Calculated properties

1. H$_{8}$SnSr$_{2}$ [C2/m]: PBEsol formation energy -0.14 eV per atom
2. Pt$_{5}$Rh [P4/mmm]: r2SCAN+rVV10 (remark: doubtful: it includes the strain energy of another functional's geometry) formation energy -0.01 eV per atom
3. C$_{2}$KO$_{6}$Tl [R-3]: r²SCAN formation energy -1.48 eV per atom
4. YTi3N4 [P63/mmc]: PBEsol formation energy -1.82 eV per atom
5. Co$_{4}$Fe$_{3}$Pt [P4/mmm]: AM05 (remark: doubtful: it includes the strain energy of another functional's geometry) formation energy 0.00 eV per atom
6. Fe$_{2}$MnNi$_{4}$Pt [P4/mmm]: MACE-MPA-0 (machine-learned potential) formation energy -0.08 eV per atom
7. GeO$_{4}$Sn [P2$_{1}$/c]: r²SCAN formation energy -1.85 eV per atom
8. Cd5MgSSe5 [P3m1]: LDA formation energy -0.68 eV per atom